According to PET-OMat-S (machine-learned potential), hexagonal CuInSn (P63mc, hexagonal) has a second-order elastic constant C44 of 20.82 GPa, a ν_H of 0.373, an isotropic aggregate V_P of 3.112 km s⁻¹, a polycrystalline transverse sound velocity of 1.400 km s⁻¹ and a Θ_D (elastic) of 167.1 K.
At the PET-OMat-S (machine-learned potential) level, tetragonal AuGaNi2 (P4/mmm, tetragonal) shows a second-order elastic constant C44 of 89.70 GPa, a ν_H of 0.318, an isotropic aggregate V_P of 4.548 km s⁻¹, a polycrystalline transverse sound velocity of 2.349 km s⁻¹ and a Θ_D (elastic) of 330.2 K.